DFT results

Formula; Symmetry; System; Theory; Result
AlHg2AgS4; #121; (100)-oriented surface, 14.4 Å film; HSE; "average nearest-neighbor distance ⟨d_NN⟩ 2.338 Å; geometric slab thickness excluding atomic radii 14.72 Å; separation of the closest pair of atoms 2.220 Å"
orthorhombic VCaO3; -; (100)-oriented surface, 8.0 Å film; r²SCAN; "average nearest-neighbor distance ⟨d_NN⟩ 1.926 Å; geometric slab thickness excluding atomic radii 7.367 Å; separation of the closest pair of atoms 1.700 Å"
FeLaSi2; #63; (001)-oriented surface, 8.0 Å film; GGA-PBEsol; "average nearest-neighbor distance ⟨d_NN⟩ 2.436 Å; geometric slab thickness excluding atomic radii 6.283 Å; separation of the closest pair of atoms 2.219 Å"
D03 WTa3; #225; (110)-oriented surface, 6.9 Å film; r²SCAN; "average nearest-neighbor distance ⟨d_NN⟩ 2.768 Å; geometric slab thickness excluding atomic radii 4.641 Å; separation of the closest pair of atoms 2.731 Å"
Ta2Te3; #12; 2D sheet, 2 layers; r2SCAN+D3(BJ); "average nearest-neighbor distance ⟨d_NN⟩ 2.797 Å; out-of-plane distance between the outermost atoms 12.15 Å; average interlayer spacing 7.248 Å"
CaMg5P4; P-3m1; (11-20) surface, 4.2 Å film; HSE; "average nearest-neighbor distance ⟨d_NN⟩ 2.535 Å; geometric slab thickness excluding atomic radii 2.197 Å; separation of the closest pair of atoms 2.482 Å"
Sn2Pb3S2Te3; #8; (010)-oriented surface, 4.4 Å film; GGA-PBEsol; "average nearest-neighbor distance ⟨d_NN⟩ 2.771 Å; geometric slab thickness excluding atomic radii 2.261 Å; separation of the closest pair of atoms 2.602 Å"
In4PAs3; #166; (10-10)-oriented surface, 5.7 Å film; GGA-PBEsol; "average nearest-neighbor distance ⟨d_NN⟩ 2.651 Å; geometric slab thickness excluding atomic radii 6.241 Å; separation of the closest pair of atoms 2.296 Å"
Pb5S3SeTe; #44; (100)-oriented surface, 4.3 Å film; r²SCAN; "average nearest-neighbor distance ⟨d_NN⟩ 2.750 Å; geometric slab thickness excluding atomic radii 2.446 Å; separation of the closest pair of atoms 2.681 Å"
NiPtY; #189; (10-10)-oriented surface, 5.9 Å film; r²SCAN; "average nearest-neighbor distance ⟨d_NN⟩ 2.567 Å; geometric slab thickness excluding atomic radii 4.465 Å; separation of the closest pair of atoms 2.532 Å"
Au5KCs4; #123; (110)-oriented surface, 8.8 Å film; r²SCAN; "average nearest-neighbor distance ⟨d_NN⟩ 3.514 Å; geometric slab thickness excluding atomic radii 6.084 Å; separation of the closest pair of atoms 3.037 Å"
NiTiHfSi2; #119; (100)-oriented surface, 3.8 Å film; r²SCAN; "average nearest-neighbor distance ⟨d_NN⟩ 2.419 Å; geometric slab thickness excluding atomic radii 3.361 Å; separation of the closest pair of atoms 2.273 Å"
PbSe2; #140; (100)-oriented surface, 12.8 Å film; r²SCAN; "average nearest-neighbor distance ⟨d_NN⟩ 2.621 Å; geometric slab thickness excluding atomic radii 11.25 Å; separation of the closest pair of atoms 2.370 Å"
YLi3As2; -; (10-10) thin film, about 11 Å thick (on the ordered crystal's own axes), with Na for the outermost Li; GGA-PBEsol; "average nearest-neighbor distance ⟨d_NN⟩ 2.637 Å; out-of-plane distance between the outermost atoms 11.17 Å; nearest-neighbour separation between a substitutional atom and the host film 2.940 Å"
Sc5As4Se; #71; (010)-oriented surface, 10.8 Å film; r²SCAN; "average nearest-neighbor distance ⟨d_NN⟩ 2.671 Å; geometric slab thickness excluding atomic radii 8.483 Å; separation of the closest pair of atoms 2.605 Å"
PdCo4; #164; (10-11)-oriented surface, 8.8 Å film; GGA-PBEsol; "average nearest-neighbor distance ⟨d_NN⟩ 2.403 Å; geometric slab thickness excluding atomic radii 7.955 Å; separation of the closest pair of atoms 2.307 Å"